Simulation summary

Al7 Ba2 Mg1 (P-4m2, #115), neutral Vac_Al center (site 1 of 5), 30-atom simulation cell, with respect to the elemental phases by r²SCAN+SOC (remark: doubtful: it includes the strain energy of another functional's geometry) => formation enthalpy 2.2 eV
silver tetraiodozincate (Pmn21, #31), Cd_Zn center, site fraction 1/4 by HSE12 => calculated widest DOS gap near the Fermi level E_F 3.545 eV, calculated energy of the lowest unoccupied state relative to the highest occupied state 3.545 eV
MgY4In3 (I4/mmm) by PET-MAD-S 1.6 (machine-learned potential) => average volume per atom 27 Å³/atom
rhombohedral KNbO3 (R3m), V substituting for Nb, 14.3% V by HSE06 => calculated widest DOS gap near the Fermi level E_F 3.854 eV, calculated energy of the lowest unoccupied state relative to the highest occupied state 3.854 eV
Co1 Ge1 W1 (10-10) (P-62m, #189), 15.6-Å-thick slab by r²SCAN => surface energy per unit area 2.3 J/m2
HfSn2GeO8 (Cmmm), (010) surface, 10.0 Å film by optB86b-vdW (remark: doubtful: it includes the strain energy of another functional's geometry) => surface energy per unit area 1.4 J/m2
Sb1 Sc4 Te3 (I4/mmm, #139) by PBEsol (remark: without LO-TO splitting) => top zone-centre optical mode 223 cm⁻¹
Al1 Cu5 Ni2 (Pbam, #55), neutral Vac_Cu center (site 3 of 3), 32-atom simulation cell, with respect to the elemental phases by HSE06 (remark: doubtful: it includes the strain energy of another functional's geometry) => formation enthalpy 1.1 eV
Cl6 Fr2 Pt1 (Fm-3m, #225), I_Cl center, site fraction 1/24 by PBEsol => substitution energy 0.6 eV
Au1 Na2 O2 Rb1 (100) (Pnnm, #58), 11.2-Å-thick slab by HISS+SOC => calculated minimum direct band gap 2.794 eV
Ge1 Ni5 (100) (C2/m, #12), 14.7-Å-thick slab by HSE06 (remark: doubtful: the run may have ended in a false, metastable or unconverged electronic or spin state) => work function 3.7 eV
PdBiAs (P213), (001) surface, 12.7 Å film by r²SCAN => mean NN distance 2.561 Å, film thickness measured between the outermost atomic centers 11.02 Å, smallest interatomic separation 2.419 Å
Ga1 Mg1 Pd1 (Pnma, #62) by HSE06 => DOS within ~0.4 eV of E_F 0.261 states/eV per atom
Al2 N3 Sc1 (P-6m2, #187), neutral Vac_N center (next to 3 Al and 2 Sc), 48-atom simulation cell, with respect to the elemental phases by PBEsol (remark: doubtful) => formation enthalpy 4.6 eV
Ti1 W1 (R3, #146), neutral Vac_Ti center (12-fold site), periodic cell with 32 atoms by HSE06 (remark: doubtful: the average over energy may be far from the value at the Fermi level itself, and can even change the other way) => DOS within ~0.4 eV of E_F 0.679 states/eV per atom
ferroelectric lithium niobate, Se_Nb center, site fraction 1/8 by LDA (remark: doubtful: it includes the strain energy of another functional's geometry) => substitution energy 8.4 eV
In4 Pd11 Si1 (C2, #5), well-separated dopants by r²SCAN+SOC => DOS within ~0.4 eV of E_F 0.373 states/eV per atom
Ca1 F4 Pd1 (I4/mcm, #140), Bi_Ca center, site fraction 1/4 by PBEsol => cell spin magnetic moment 0.995 μB, highest spin magnetic moment among all atomic sites 0.200 μB
Ir8 Rh1 (I4/mmm, #139) by HSE06 => DOS within ~0.2 eV of E_F 0.707 states/eV per atom
inverse perovskite Ba3PbO (Pm-3m), As substituting for Pb, 1 in 7 by r²SCAN => unit-cell parameter a 5.461 Å, average distance from the impurity site to the 12 nearest atoms 3.839 Å, lattice volume change on a per-atom basis -1.369 %
Se4 Sn1 Zn2 (I-4, #82) by B3LYP => calculated widest DOS gap near the Fermi level E_F 2.028 eV, calculated energy of the lowest unoccupied state relative to the highest occupied state 2.028 eV
Ag1 Au2 Pd3 Sn6 (C2/m, #12) by HSE06 => DOS within ~0.4 eV of E_F 0.295 states/eV per atom
Ba2 In4 Ir1 Pd1 (Amm2, #38) by PBEsol => Debye characteristic temperature from elastic data 194.3 K
Bi2Sb2S3Te3 (Pm), sheet, 2 layers by LDA => effective mass of electrons 0.12 m0